Relaxed structures from a DFT study of H on Te's site in Bi3SbTe6 (R-3m)

They can include metastable forms and reference structures, such as a clean host or a free molecule. Learned potentials proposed many of the starting structures, and made any amorphous part.

A periodic cell (Bi18HSb6Te35, charge -1), relaxed in r2SCAN+rVV10 with forces of up to 0.11 eV/Å left:
60
Lattice="-4.3691 -2.5225 -10.4233 8.7383 5.045 -10.4233 0 -15.1351 0" pbc="T T T"
Sb 4.311 -7.599 -18.809
Bi 4.338 -0.054 -18.837
Te 4.371 -10.062 -17.136
Te 2.222 -6.369 -17.109
Te 4.352 -2.549 -17.077
Te 2.14 1.215 -17.122
H 5.57 3.216 -14.915
Te 6.465 -8.752 -14.254
Te 0.05 -12.725 -14.163
Te 4.334 -5.152 -14.178
Te -0.013 -5.089 -14.242
Te 2.12 -1.203 -14.167
Te 2.257 -8.944 -14.134
Te 6.503 -1.177 -14.141
Bi 6.205 3.578 -13.219
Bi 2.387 -11.628 -12.465
Bi -2.167 -11.389 -12.488
Bi 0.017 -7.638 -12.494
Bi -2.21 -3.819 -12.457
Bi 2.168 -3.791 -12.487
Bi 6.524 -3.769 -12.495
Sb -0.037 -0.04 -12.465
Bi 4.24 0.233 -12.45
Sb 4.319 -7.617 -12.428
Te 2.171 -6.338 -10.456
Te 4.321 -2.498 -10.453
Te 8.72 -2.545 -10.46
Te 8.682 4.998 -10.466
Te -2.212 -13.889 -10.444
Te 0.011 -10.166 -10.438
Te 4.361 -10.141 -10.407
Te -2.189 -6.343 -10.445
Te 6.536 -6.313 -10.438
Te -0.015 -2.57 -10.445
Te 2.124 1.212 -10.36
Te 6.518 1.257 -10.416
Bi -2.277 -1.331 -8.503
Bi -2.167 -8.868 -8.446
Bi 2.218 -8.89 -8.434
Bi 6.514 -8.859 -8.407
Sb -0.05 -5.105 -8.386
Bi 4.359 -5.047 -8.432
Bi 6.538 -1.229 -8.444
Sb 4.337 2.487 -8.388
Bi -0.066 -12.659 -8.323
Bi 2.122 -1.321 -8.326
Te -2.276 -11.379 -6.66
Te 2.215 -11.407 -6.664
Te -0.024 -7.53 -6.684
Te 2.121 -3.873 -6.663
Te -2.151 -3.823 -6.714
Te 4.353 0.025 -6.673
Te 4.358 -7.592 -6.646
Te -0.068 -0.057 -6.612
Te -0.018 -10.104 -3.819
Te 2.095 -6.313 -3.757
Te 0.025 -2.663 -3.836
Te 2.208 1.26 -3.756
Bi -0.022 -12.638 -2.029
Sb -0.057 -5.089 -2.012

A periodic cell (Bi18HSb6Te35, charge +2, atomic moments summing to 0.6 μB), relaxed in r2SCAN+rVV10 with forces of up to 0.28 eV/Å left:
60
Lattice="-4.3691 -2.5225 -10.4233 8.7383 5.045 -10.4233 0 -15.1351 0" pbc="T T T"
Te 4.384 -5.051 -20.778
Sb 4.372 -7.319 -19.027
Bi 4.349 -0.049 -18.786
Te 2.268 -6.351 -17.099
Te 2.119 1.202 -17.098
Te 4.396 -10.199 -16.974
Te 4.361 -2.521 -16.949
H 4.419 -11.62 -16.056
Te 0.016 -5.076 -14.256
Te 4.373 -5.149 -14.193
Te 0.031 -12.693 -14.129
Te 2.242 -8.866 -14.107
Te 6.496 -8.867 -14.118
Te 2.151 -1.234 -14.122
Te 6.559 -1.222 -14.134
Bi -2.199 -11.389 -12.497
Bi 0.015 -7.558 -12.46
Bi -2.12 -3.806 -12.471
Bi 2.19 -3.844 -12.476
Bi 6.558 -3.83 -12.509
Sb 4.387 -7.584 -12.44
Sb 0.003 -0.015 -12.439
Bi 2.14 -11.372 -12.322
Bi 6.576 -11.332 -12.264
Bi 4.343 -0.046 -12.329
Te -2.193 -13.885 -10.413
Te 0.031 -10.146 -10.436
Te -2.182 -6.348 -10.402
Te 2.197 -6.324 -10.413
Te 6.549 -6.303 -10.422
Te 0.019 -2.573 -10.402
Te 4.371 -2.489 -10.444
Te 6.566 1.219 -10.358
Te 8.704 4.995 -10.449
Te 4.354 -10.086 -10.345
Te 2.146 1.213 -10.347
Bi 6.481 -8.884 -8.363
Sb 0.008 -5.066 -8.425
Sb 4.335 2.486 -8.39
Bi -0.022 -12.634 -8.323
Bi -2.184 -8.766 -8.258
Bi 2.16 -8.838 -8.284
Bi 4.357 -5.104 -8.313
Bi -2.078 -1.304 -8.35
Bi 2.186 -1.294 -8.304
Bi 6.519 -1.237 -8.27
Te -2.274 -11.39 -6.661
Te -2.103 -3.838 -6.7
Te 2.241 -11.41 -6.627
Te 4.362 -7.599 -6.55
Te 0.009 -7.484 -6.585
Te 2.121 -3.854 -6.621
Te 0.016 -0.023 -6.551
Te 4.353 0.067 -6.59
Te 0.002 -10.126 -3.843
Te 2.129 -6.293 -3.765
Te -0.044 -2.571 -3.721
Te 2.243 1.272 -3.739
Sb 0.004 -4.982 -2.12
Bi 0.005 -12.589 -2.04

A periodic cell (Bi18HSb6Te35, charge -2, atomic moments summing to 0.7 μB), relaxed in r2SCAN+rVV10 with forces of up to 0.18 eV/Å left:
60
Lattice="-4.3691 -2.5225 -10.4233 8.7383 5.045 -10.4233 0 -15.1351 0" pbc="T T T"
Bi 4.313 -0.041 -18.859
Sb 4.333 -7.585 -18.792
Te 2.134 -13.888 -17.113
Te 4.349 -10.033 -17.099
Te 2.186 -6.351 -17.089
Te 4.364 -2.53 -17.07
Te -0.015 -12.714 -14.179
Te 2.235 -8.915 -14.167
Te 6.486 -8.792 -14.208
Te -0.002 -5.068 -14.222
Te 4.331 -5.128 -14.178
Te 2.083 -1.205 -14.182
Te 6.504 -1.164 -14.171
H 5.274 2.911 -13.595
Bi 4.137 0.37 -12.692
Bi 2.334 -11.688 -12.629
Bi -2.19 -11.346 -12.457
Bi 0.017 -7.618 -12.492
Sb 4.331 -7.627 -12.465
Bi 2.188 -3.775 -12.452
Bi 6.508 -3.729 -12.489
Bi 6.57 3.776 -12.535
Sb -0.043 -15.149 -12.434
Bi -2.162 -3.806 -12.444
Te -4.294 -17.608 -10.351
Te -2.216 -13.855 -10.407
Te -0.001 -10.139 -10.43
Te 4.345 -10.143 -10.416
Te -2.202 -6.318 -10.428
Te 2.151 -6.323 -10.444
Te 6.525 -6.304 -10.437
Te -0.003 -2.538 -10.404
Te 4.321 -2.467 -10.44
Te 8.7 -2.524 -10.44
Te 6.493 1.28 -10.413
Te 2.127 -13.892 -10.347
Bi -2.143 -8.886 -8.467
Bi 4.33 -4.965 -8.484
Bi -2.207 -16.4 -8.367
Bi -0.018 -12.626 -8.351
Sb 4.36 -12.602 -8.375
Bi 2.176 -8.821 -8.382
Bi 6.484 -8.836 -8.435
Sb -0.044 -5.053 -8.363
Bi 6.55 -1.258 -8.368
Bi 2.154 -1.256 -8.344
Te 2.209 -11.365 -6.654
Te -0.043 -7.526 -6.657
Te 4.348 -7.55 -6.656
Te 2.115 -3.851 -6.654
Te -2.152 -3.81 -6.674
Te 0.011 -15.115 -6.553
Te -2.301 -11.368 -6.649
Te 4.36 0.048 -6.648
Te -0.034 -10.072 -3.8
Te 2.088 -6.284 -3.755
Te 0.017 -2.589 -3.774
Te 2.212 -13.851 -3.737
Bi -0.023 -12.581 -2.031
Sb -0.074 -5.044 -2.04

A periodic cell (Bi36HSb12Te71, charge +1), relaxed in r2SCAN+rVV10:
120
Lattice="-4.3691 -12.6126 10.4233 -13.1074 2.5225 10.4233 -13.1074 -2.5225 -10.4233" pbc="T T T"
Te -15.315 -3.791 -6.683
Te -15.322 -6.193 -3.755
Te -10.878 -6.186 -3.73
Te -17.45 -2.564 -3.717
Te -8.743 -2.578 -3.702
H -13.183 -3.17 -2.841
Bi -15.294 -8.789 -2.056
Bi -19.712 -1.268 -2.077
Bi -6.498 -1.287 -2.072
Sb -17.481 -5.041 -2.032
Sb -8.743 -5.044 -2.009
Bi -13.133 -4.896 -2.007
Bi -15.403 -1.214 -1.866
Bi -10.808 -1.211 -1.857
Te -17.434 -0.022 -0.058
Te -8.779 -0.023 -0.064
Te -15.283 -11.335 -0.029
Te -17.477 -7.571 0.017
Te -8.737 -7.567 0.026
Te -19.661 -3.778 0.008
Te -6.536 -3.769 0.026
Te -13.103 0.003 0.049
Te -13.103 -7.601 0.078
Te -15.3 -3.798 0.053
Te -10.914 -3.787 0.051
Bi -19.637 -13.867 2.01
Bi -15.28 -13.859 2.009
Bi -21.83 -10.072 2.025
Sb -17.475 -10.081 2.003
Bi -13.104 -10.062 2.011
Bi -24.039 -6.286 2.041
Bi -19.653 -6.284 2.042
Bi -26.203 -2.529 2.032
Sb -21.848 -2.52 2.004
Sb -4.347 -2.52 2.02
Bi -15.302 -6.308 2.085
Bi -10.91 -6.315 2.079
Bi -6.549 -6.289 2.056
Bi -8.72 -2.555 2.1
Bi -17.487 -2.548 2.106
Sb -13.101 -2.529 2.052
Te -17.479 -12.575 3.718
Te -24.091 -8.863 3.737
Te -19.609 -8.876 3.747
Te -21.864 -4.976 3.746
Te -23.987 -1.284 3.716
Te -21.821 -12.601 3.829
Te -13.134 -12.626 3.834
Te -15.366 -8.902 3.761
Te -10.879 -8.885 3.766
Te -6.613 -8.865 3.756
Te -8.731 -5.054 3.848
Te -26.215 -5.038 3.816
Te -13.117 -4.997 3.786
Te -4.363 -4.977 3.758
Te -19.743 -1.295 3.758
Te -15.248 -1.302 3.777
Te -10.989 -1.304 3.776
Te -6.485 -1.294 3.769
Te -17.504 -5.058 3.851
Te -21.853 -7.527 6.605
Te -13.1 -7.547 6.59
Te -4.343 -7.535 6.598
Te -17.45 -0.013 6.589
Te -8.736 0.001 6.581
Te -19.584 -11.358 6.716
Te -15.342 -11.351 6.72
Te -24.081 -11.304 6.655
Te -10.848 -11.319 6.662
Te -6.598 -11.311 6.668
Te -26.2 -7.593 6.674
Te -17.474 -7.642 6.687
Te -8.72 -7.621 6.67
Te -19.72 -3.744 6.682
Te -15.228 -3.75 6.679
Te -10.967 -3.747 6.676
Te -6.473 -3.732 6.67
Te -13.099 -0.059 6.674
Bi -21.862 -10.031 8.343
Bi -13.099 -10.043 8.346
Sb -26.22 -10.074 8.396
Sb -17.48 -10.096 8.423
Sb -8.738 -10.092 8.395
Bi -4.367 -10.06 8.36
Bi -24.041 -6.257 8.384
Bi -19.679 -6.31 8.394
Bi -15.287 -6.319 8.386
Bi -10.929 -6.315 8.379
Bi -6.534 -6.311 8.372
Bi -17.481 -2.519 8.385
Sb -13.112 -2.527 8.403
Bi -8.738 -2.507 8.375
Bi -15.303 1.253 8.376
Bi -10.911 1.255 8.365
Te -26.196 -12.603 10.403
Te -8.753 -12.609 10.417
Te -24.016 -8.831 10.42
Te -19.667 -8.833 10.438
Te -15.286 -8.838 10.43
Te -10.93 -8.845 10.42
Te -6.557 -8.823 10.405
Te -17.475 -5.046 10.426
Te -13.105 -5.046 10.422
Te -8.737 -5.041 10.418
Te -15.293 -1.26 10.418
Te -10.915 -1.257 10.408
Sb -21.833 -7.554 12.445
Sb -13.102 -7.555 12.432
Bi -24.101 -11.292 12.532
Bi -19.634 -11.328 12.51
Bi -15.309 -11.327 12.516
Bi -10.833 -11.302 12.549
Bi -17.466 -7.559 12.465
Bi -15.267 -3.766 12.474
Te -21.861 -10.029 14.185
Te -13.106 -10.022 14.185
Te -15.234 -6.337 14.174
Te -17.482 -10.081 14.262
Te -15.22 -8.779 17.09
Te -17.472 -10.082 20.825

A periodic cell (Bi36HSb12Te71, charge -1), relaxed in r2SCAN+rVV10 with forces of up to 0.10 eV/Å left:
120
Lattice="-4.3691 -12.6126 10.4233 -13.1074 2.5225 10.4233 -13.1074 -2.5225 -10.4233" pbc="T T T"
Te -15.317 -3.797 -6.655
Te -8.681 -2.569 -3.78
Te -15.38 -6.235 -3.739
Te -10.964 -6.146 -3.725
Te -17.471 -2.622 -3.747
H -12.076 -2.035 -3.377
Bi -10.892 -1.278 -2.174
Sb -8.82 -5.042 -2.053
Bi -13.403 -4.667 -2.113
Bi -15.155 -1.659 -2.094
Bi -15.295 -8.814 -2.024
Sb -17.574 -5.091 -2.044
Bi -19.662 -1.267 -2.035
Bi -6.528 -1.265 -2.025
Te -19.654 -11.345 0.004
Te -15.288 -11.345 -0.022
Te -21.847 -7.564 0.01
Te -17.489 -7.566 0.015
Te -13.118 -7.511 0.007
Te -8.74 -7.549 -0.014
Te -19.676 -3.786 0.012
Te -10.957 -3.761 0
Te -6.535 -3.765 0.027
Te -17.448 -0.032 0.005
Te -13.101 -0.044 0.004
Te -15.367 -3.825 0.063
Bi -13.051 -10.042 1.941
Bi -15.222 -13.826 2.034
Sb -17.478 -10.087 2.03
Bi -24.047 -6.3 2.044
Bi -10.913 -6.277 2.017
Bi -6.57 -6.287 2.047
Bi -26.216 -2.509 2.038
Sb -21.859 -2.522 2.024
Sb -13.094 -2.513 2.035
Bi -8.769 -2.526 2.006
Sb -4.377 -2.505 2.019
Bi -19.66 -13.855 2.066
Bi -21.839 -10.11 2.073
Bi -19.665 -6.3 2.079
Bi -15.307 -6.342 2.13
Bi -17.524 -2.511 2.131
Te -17.456 -12.554 3.728
Te -15.331 -8.898 3.749
Te -10.859 -8.86 3.729
Te -4.378 -4.979 3.743
Te -23.987 -1.275 3.724
Te -19.752 -1.262 3.746
Te -6.508 -1.304 3.744
Te -21.814 -12.603 3.847
Te -13.084 -12.589 3.764
Te -24.096 -8.862 3.757
Te -19.609 -8.871 3.77
Te -6.612 -8.863 3.755
Te -26.228 -5.038 3.808
Te -21.881 -4.984 3.765
Te -13.109 -4.997 3.774
Te -8.751 -5.039 3.81
Te -15.252 -1.289 3.769
Te -11.001 -1.301 3.757
Te -17.506 -5.058 3.872
Te -15.318 -11.305 6.648
Te -21.857 -7.573 6.619
Te -13.096 -7.574 6.618
Te -4.351 -7.544 6.617
Te -17.473 0.01 6.613
Te -8.722 0.007 6.609
Te -19.539 -11.463 6.704
Te -24.059 -11.322 6.667
Te -10.851 -11.31 6.681
Te -6.603 -11.312 6.669
Te -17.477 -7.657 6.681
Te -26.209 -7.596 6.674
Te -8.731 -7.623 6.675
Te -15.235 -3.751 6.678
Te -6.526 -3.763 6.661
Te -19.738 -3.745 6.673
Te -10.973 -3.749 6.674
Te -13.103 -0.056 6.668
Bi -24.055 -6.217 8.348
Bi -21.789 -10.15 8.35
Sb -17.502 -10.178 8.388
Sb -26.207 -10.084 8.397
Bi -13.109 -10.086 8.397
Sb -8.743 -10.094 8.401
Bi -4.371 -10.076 8.371
Bi -19.691 -6.329 8.361
Bi -15.303 -6.336 8.377
Bi -10.939 -6.317 8.39
Bi -6.553 -6.333 8.397
Bi -17.502 -2.518 8.375
Sb -13.126 -2.528 8.401
Bi -8.768 -2.508 8.394
Bi -15.296 1.26 8.39
Bi -10.919 1.258 8.37
Te -26.214 -12.61 10.4
Te -8.719 -12.597 10.429
Te -24.004 -8.811 10.397
Te -19.648 -8.839 10.41
Te -15.283 -8.83 10.437
Te -10.908 -8.82 10.429
Te -17.48 -5.046 10.419
Te -13.112 -5.041 10.415
Te -15.293 -1.26 10.411
Te -10.927 -1.257 10.415
Te -13.023 -12.565 10.506
Bi -19.627 -11.359 12.429
Bi -15.31 -11.361 12.433
Bi -23.972 -11.311 12.369
Sb -21.824 -7.556 12.442
Sb -13.105 -7.578 12.434
Bi -10.922 -11.347 12.475
Bi -17.467 -7.586 12.472
Bi -15.281 -3.771 12.454
Te -21.844 -10.02 14.15
Te -17.482 -10.101 14.234
Te -13.122 -10.027 14.172
Te -15.239 -6.34 14.167
Te -15.22 -8.778 17.091
Te -17.474 -10.086 20.825

A periodic cell (Bi36HSb12Te71, charge +1), relaxed in r2SCAN+rVV10:
120
Lattice="-4.3691 -12.6126 10.4233 -13.1074 2.5225 10.4233 -13.1074 -2.5225 -10.4233" pbc="T T T"
Te -15.323 -3.794 -6.705
Te -15.336 -6.203 -3.726
Te -10.875 -6.204 -3.716
Te -17.46 -2.575 -3.695
Te -8.748 -2.585 -3.69
H -13.149 -3.196 -2.885
Bi -19.717 -1.263 -2.067
Bi -6.494 -1.281 -2.06
Bi -15.289 -8.792 -2.041
Sb -17.482 -5.036 -2.016
Sb -8.74 -5.041 -2.001
Bi -13.12 -4.904 -2.015
Bi -15.405 -1.21 -1.862
Bi -10.802 -1.212 -1.857
Te -17.433 -0.019 -0.064
Te -8.775 -0.02 -0.058
Te -15.283 -11.337 -0.02
Te -17.475 -7.577 0.023
Te -8.737 -7.565 0.029
Te -19.666 -3.772 0.012
Te -15.296 -3.796 0.045
Te -10.917 -3.79 0.048
Te -6.542 -3.771 0.024
Te -13.104 0.005 0.047
Te -13.104 -7.601 0.079
Bi -19.641 -13.872 2.009
Bi -15.29 -13.864 2.018
Bi -21.835 -10.077 2.011
Sb -17.479 -10.083 2.001
Bi -13.111 -10.066 2.009
Bi -24.043 -6.289 2.031
Bi -19.656 -6.287 2.031
Bi -26.209 -2.529 2.029
Sb -21.85 -2.523 2
Sb -13.106 -2.529 2.04
Sb -4.357 -2.527 2.002
Bi -15.304 -6.311 2.072
Bi -10.911 -6.314 2.075
Bi -6.552 -6.292 2.05
Bi -17.486 -2.552 2.089
Bi -8.727 -2.559 2.09
Te -17.475 -12.579 3.72
Te -24.082 -8.859 3.714
Te -19.605 -8.871 3.724
Te -15.361 -8.891 3.743
Te -10.865 -8.882 3.741
Te -6.604 -8.86 3.737
Te -21.854 -4.972 3.722
Te -4.351 -4.969 3.733
Te -23.988 -1.278 3.714
Te -19.731 -1.294 3.739
Te -6.477 -1.292 3.744
Te -21.814 -12.596 3.808
Te -13.131 -12.623 3.823
Te -17.494 -5.052 3.824
Te -26.208 -5.033 3.798
Te -13.111 -4.989 3.761
Te -8.723 -5.049 3.831
Te -15.241 -1.297 3.754
Te -10.98 -1.297 3.755
Te -21.862 -7.525 6.624
Te -13.105 -7.548 6.609
Te -4.346 -7.537 6.619
Te -17.456 -0.013 6.613
Te -8.749 -0.003 6.603
Te -15.35 -11.353 6.736
Te -24.092 -11.304 6.68
Te -19.602 -11.346 6.734
Te -10.858 -11.322 6.685
Te -6.603 -11.316 6.688
Te -26.205 -7.601 6.698
Te -17.485 -7.642 6.708
Te -8.729 -7.626 6.691
Te -19.729 -3.751 6.71
Te -15.238 -3.754 6.698
Te -10.973 -3.751 6.695
Te -6.482 -3.74 6.693
Te -13.105 -0.065 6.696
Sb -26.217 -10.068 8.413
Sb -17.478 -10.088 8.431
Sb -8.731 -10.088 8.403
Bi -4.36 -10.058 8.365
Bi -21.863 -10.023 8.353
Bi -13.094 -10.038 8.353
Bi -24.038 -6.26 8.4
Bi -19.679 -6.309 8.407
Bi -15.283 -6.315 8.393
Bi -10.927 -6.312 8.386
Bi -6.53 -6.311 8.381
Bi -17.476 -2.512 8.395
Sb -13.106 -2.524 8.41
Bi -8.736 -2.503 8.384
Bi -15.298 1.257 8.386
Bi -10.909 1.262 8.376
Te -26.195 -12.602 10.409
Te -8.751 -12.608 10.414
Te -24.016 -8.831 10.42
Te -19.665 -8.835 10.437
Te -15.286 -8.836 10.429
Te -10.93 -8.847 10.415
Te -6.555 -8.827 10.402
Te -17.475 -5.047 10.429
Te -13.105 -5.047 10.421
Te -8.736 -5.041 10.417
Te -15.291 -1.258 10.418
Te -10.917 -1.256 10.409
Sb -21.836 -7.555 12.43
Sb -13.104 -7.557 12.419
Bi -24.111 -11.294 12.54
Bi -19.635 -11.33 12.506
Bi -15.313 -11.33 12.506
Bi -10.836 -11.304 12.538
Bi -17.47 -7.562 12.455
Bi -15.267 -3.768 12.465
Te -17.474 -10.077 14.245
Te -21.851 -10.019 14.164
Te -13.095 -10.014 14.161
Te -15.224 -6.334 14.15
Te -15.224 -8.783 17.109
Te -17.472 -10.081 20.827

A periodic cell (Bi36HSb12Te71, charge +3), relaxed in r2SCAN+rVV10:
120
Lattice="-4.3691 -12.6126 10.4233 -13.1074 2.5225 10.4233 -13.1074 -2.5225 -10.4233" pbc="T T T"
Te -13.107 -2.521 -10.398
Te -15.352 -3.834 -6.693
H -13.099 -1.453 -5.619
Te -15.325 -6.261 -3.7
Te -10.882 -6.255 -3.669
Te -17.453 -2.553 -3.707
Te -8.749 -2.576 -3.678
Bi -15.319 -8.902 -2.097
Sb -17.476 -4.97 -2.107
Bi -19.731 -1.256 -2.071
Bi -6.505 -1.286 -2.066
Sb -8.74 -5.053 -1.967
Bi -13.101 -5.211 -1.828
Bi -10.766 -1.158 -1.834
Bi -15.407 -1.127 -1.802
Te -19.656 -11.343 0.024
Te -15.273 -11.325 -0.003
Te -21.831 -7.558 0.035
Te -8.749 -7.566 0.028
Te -13.115 -7.532 -0.029
Te -24.015 -3.776 0.026
Te -19.654 -3.767 0.038
Te -6.557 -3.769 0.031
Te -17.458 -0.007 -0.026
Te -8.76 -0.009 -0.028
Te -4.396 0.002 0.027
Te -17.465 -7.562 0.081
Te -15.31 -3.788 0.073
Te -10.915 -3.784 0.062
Sb -17.488 -9.8 1.84
Bi -15.285 -13.951 1.984
Bi -19.715 -13.937 2.008
Bi -21.831 -10.062 2.041
Bi -26.225 -2.561 2.047
Sb -21.838 -2.524 1.994
Sb -4.388 -2.547 2.014
Bi -13.122 -10.155 2.144
Bi -24.056 -6.291 2.059
Bi -10.882 -6.281 2.099
Bi -6.552 -6.299 2.056
Bi -19.702 -6.214 2.083
Bi -17.466 -2.534 2.116
Sb -13.099 -2.498 2.057
Bi -8.733 -2.549 2.112
Bi -15.276 -6.2 2.155
Te -24.085 -8.86 3.745
Te -6.618 -8.861 3.744
Te -19.585 -8.823 3.721
Te -15.363 -8.836 3.743
Te -23.978 -1.292 3.725
Te -17.477 -12.704 3.834
Te -21.82 -12.595 3.841
Te -10.866 -8.868 3.756
Te -26.219 -5.046 3.828
Te -8.726 -5.049 3.845
Te -4.373 -4.977 3.756
Te -21.873 -4.932 3.768
Te -13.076 -4.946 3.803
Te -19.731 -1.276 3.77
Te -15.227 -1.276 3.781
Te -10.977 -1.281 3.778
Te -6.488 -1.295 3.77
Te -13.138 -12.625 3.862
Te -17.49 -5.016 3.874
Te -21.828 -7.556 6.612
Te -4.394 -7.588 6.609
Te -13.098 -7.535 6.635
Te -17.456 -0.012 6.622
Te -8.758 -0.01 6.624
Te -24.094 -11.314 6.693
Te -10.852 -11.305 6.71
Te -6.612 -11.318 6.714
Te -26.206 -7.637 6.681
Te -17.473 -7.63 6.724
Te -8.743 -7.626 6.718
Te -19.728 -3.744 6.727
Te -15.234 -3.742 6.723
Te -10.971 -3.745 6.728
Te -6.497 -3.747 6.704
Te -13.111 -0.063 6.718
Te -19.603 -11.332 6.758
Te -15.34 -11.317 6.76
Sb -26.234 -10.078 8.413
Sb -8.734 -10.084 8.431
Bi -4.378 -10.083 8.396
Bi -21.869 -10.016 8.385
Bi -13.08 -10.01 8.389
Bi -23.986 -6.344 8.389
Bi -19.661 -6.305 8.421
Bi -15.278 -6.306 8.413
Bi -10.938 -6.296 8.427
Bi -6.568 -6.334 8.384
Bi -17.483 -2.513 8.417
Sb -13.112 -2.52 8.43
Bi -8.739 -2.502 8.417
Bi -15.32 1.245 8.393
Bi -10.92 1.25 8.394
Sb -17.466 -10.057 8.463
Te -26.185 -12.597 10.431
Te -24.034 -8.823 10.43
Te -19.672 -8.826 10.449
Te -15.288 -8.828 10.447
Te -17.48 -5.043 10.443
Te -15.296 -1.259 10.445
Te -17.476 -12.59 10.483
Te -10.925 -8.84 10.454
Te -13.103 -5.04 10.457
Sb -21.84 -7.555 12.436
Sb -13.106 -7.545 12.446
Bi -19.626 -11.312 12.535
Bi -15.305 -11.306 12.545
Bi -17.472 -7.555 12.478
Bi -15.282 -3.77 12.495
Bi -24.088 -11.306 12.585
Bi -10.85 -11.29 12.585
Te -21.848 -10.003 14.191
Te -13.105 -10.002 14.204
Te -15.235 -6.335 14.175
Te -17.477 -10.063 14.271
Te -15.243 -8.797 17.13

A periodic cell (Bi36HSb12Te71, charge -1), relaxed in r2SCAN+rVV10 with forces of up to 0.10 eV/Å left:
120
Lattice="-4.3691 -12.6126 10.4233 -13.1074 2.5225 10.4233 -13.1074 -2.5225 -10.4233" pbc="T T T"
Te -15.312 -3.794 -6.673
Te -8.676 -2.582 -3.773
Te -15.394 -6.24 -3.718
Te -10.962 -6.155 -3.711
Te -17.477 -2.64 -3.722
H -12.077 -1.988 -3.455
Bi -10.902 -1.268 -2.222
Bi -13.403 -4.666 -2.107
Bi -15.133 -1.676 -2.101
Bi -15.289 -8.814 -2.013
Sb -17.571 -5.093 -2.025
Sb -8.816 -5.043 -2.039
Bi -19.657 -1.262 -2.024
Bi -6.525 -1.259 -2.018
Te -19.651 -11.347 0.014
Te -15.287 -11.347 -0.013
Te -21.846 -7.564 0.014
Te -17.484 -7.579 0.023
Te -13.117 -7.517 -0.006
Te -8.74 -7.544 -0.016
Te -19.682 -3.779 0.016
Te -10.962 -3.755 -0.008
Te -6.537 -3.764 0.027
Te -17.446 -0.031 -0.008
Te -13.101 -0.047 -0.008
Te -15.37 -3.826 0.058
Bi -13.061 -10.05 1.949
Sb -17.481 -10.095 2.033
Bi -24.052 -6.302 2.044
Bi -10.923 -6.274 1.994
Bi -6.575 -6.291 2.039
Bi -26.223 -2.51 2.037
Sb -21.865 -2.52 2.023
Sb -13.106 -2.518 2.024
Bi -8.776 -2.53 1.998
Sb -4.39 -2.514 2.011
Bi -19.664 -13.86 2.069
Bi -15.233 -13.836 2.052
Bi -21.844 -10.115 2.075
Bi -15.306 -6.352 2.107
Bi -19.665 -6.301 2.066
Bi -17.529 -2.506 2.105
Te -17.451 -12.557 3.742
Te -24.09 -8.857 3.743
Te -15.321 -8.886 3.742
Te -10.848 -8.854 3.707
Te -6.607 -8.859 3.735
Te -21.865 -4.972 3.745
Te -13.104 -4.992 3.748
Te -4.372 -4.975 3.729
Te -23.986 -1.275 3.734
Te -19.739 -1.262 3.733
Te -15.247 -1.285 3.749
Te -10.998 -1.3 3.734
Te -6.505 -1.305 3.729
Te -21.814 -12.604 3.833
Te -13.074 -12.587 3.754
Te -19.597 -8.861 3.754
Te -26.225 -5.03 3.794
Te -17.491 -5.049 3.834
Te -8.751 -5.038 3.784
Te -21.858 -7.574 6.634
Te -13.102 -7.573 6.637
Te -4.357 -7.547 6.636
Te -17.477 0.008 6.633
Te -8.725 0.004 6.627
Te -19.545 -11.456 6.712
Te -24.069 -11.326 6.686
Te -15.317 -11.284 6.65
Te -10.857 -11.313 6.698
Te -6.607 -11.314 6.692
Te -17.483 -7.66 6.7
Te -26.217 -7.603 6.689
Te -8.736 -7.631 6.699
Te -15.242 -3.755 6.697
Te -10.983 -3.752 6.694
Te -6.536 -3.774 6.685
Te -19.744 -3.747 6.698
Te -13.109 -0.063 6.694
Sb -17.503 -10.167 8.396
Sb -26.2 -10.078 8.409
Bi -21.782 -10.149 8.354
Bi -13.1 -10.081 8.407
Sb -8.736 -10.093 8.414
Bi -4.362 -10.07 8.383
Bi -19.689 -6.327 8.37
Bi -15.301 -6.331 8.39
Bi -10.936 -6.315 8.399
Bi -6.548 -6.334 8.411
Bi -24.049 -6.219 8.353
Bi -17.497 -2.513 8.385
Sb -13.121 -2.524 8.416
Bi -8.767 -2.503 8.403
Bi -15.292 1.264 8.402
Bi -10.911 1.263 8.38
Te -26.213 -12.606 10.406
Te -8.719 -12.6 10.435
Te -24.001 -8.809 10.389
Te -19.643 -8.843 10.406
Te -15.282 -8.832 10.439
Te -10.906 -8.819 10.438
Te -17.48 -5.045 10.422
Te -13.109 -5.042 10.422
Te -15.293 -1.258 10.418
Te -10.927 -1.254 10.419
Te -13.031 -12.569 10.494
Bi -19.628 -11.368 12.412
Bi -15.315 -11.37 12.424
Bi -23.982 -11.322 12.37
Sb -21.834 -7.563 12.433
Sb -13.116 -7.585 12.432
Bi -10.93 -11.355 12.468
Bi -17.474 -7.591 12.463
Bi -15.287 -3.775 12.453
Te -21.834 -10.015 14.125
Te -17.478 -10.102 14.209
Te -13.118 -10.027 14.155
Te -15.237 -6.336 14.153
Te -15.228 -8.782 17.11
Te -17.471 -10.082 20.829
